formula; space group; theory; intrinsic resistivity at 300 K [uOhm cm]
tetragonal Ag5 Ca1 Cd1; I-4m2, no. 119; r2SCAN; 9
tetragonal Ge1 Mg1 Ni1; P4/nmm, no. 129; r2SCAN; 17
tetragonal Ni4 P2 Tb1; P42/mnm, no. 136; r2SCAN; 53
hexagonal SrSi2 (strontium disilicide); P63/mmc, no. 194; r2SCAN; 24
half-Heusler MgCuSb; -; r2SCAN; 26
cubic Al7 Li1; Fm-3m, no. 225; r2SCAN; 5
Sc2CdC; P4/nmm; PBEsol; 46
trigonal Al3 C7 Zr5; P3m1, no. 156; PBEsol; 27